1. bare (0001)-oriented cobalt surface, surface Co atom (bonded to 9 Co, and to O of the adsorbate; 0.2 Å above the adsorbate-free surface's top heavy atom) beside intact adsorbed HCOOH, coverage = 1.19/nm2: r2SCAN+rVV10 d_min(Co–Co) 2.48 Å, longest Co–Co bond 2.53 Å, distance from surface Co to the bonded O atom of the adsorbate 2.05 Å